Calculated properties

With TASK, we obtain for interstitial H near the interface of Al2O3 on As-terminated GaAs(001) (2.4 Å into the GaAs from interface 2, the lower As-terminated (001) face of GaAs against Al2O3, bonded to 1 As at charge +1, bonded to 1 Ga at charge -1) (remark: one site in one model; its depth differs with its charge; the same calculation in HSE06 missed its lab check) a transition level above valence band of GaAs (+1/-1) of 1.03 eV.